DFT results

Q: What does PBEsol give for S2SeTeZn4 (P1) (P1 chemical order, 50% hetero-pairs) (remark: doubtful: it includes the strain energy of another functional's geometry)?
A: The energy relative to the Cm ordering is 7.152 meV/atom.